We ran DFT (r2SCAN) on Cr₄ZnAlC₂ [#187] and found that its largest spin moment within a sphere is 1.46 μB and its best other order less best altermagnet is -62 meV per magnetic atom.